Simulation summary

The reaction O-Zr(NEtMe)3* + H2S → O-Zr(NEtMe)2(SH)* + HNEtMe (co-reactant's ligand exchange; following O-H* + Zr(NEtMe)4 → O-Zr(NEtMe)3* + HNEtMe; the grafted Zr is bonded to one O and one OH of the surface) on α-cristobalite SiO2(101) with 4.9 single silanols per nm² (1.63 nm² cell) was studied in rev-vdW-DF2//r²SCAN+rVV10 (remark: not checked against measurements), where its reactant adsorption energy (negative if bound) equals -0.48 eV, its overall reaction energy ΔE (isolated reactants → isolated products) equals -0.19 eV, its reaction energy from separated reactants to separated products at the most favorable site found equals -0.47 eV, its reaction energy from isolated reactants to adsorbed products (before desorption) equals -1.07 eV and its desorption energy E_des of the gaseous product equals 0.88 eV.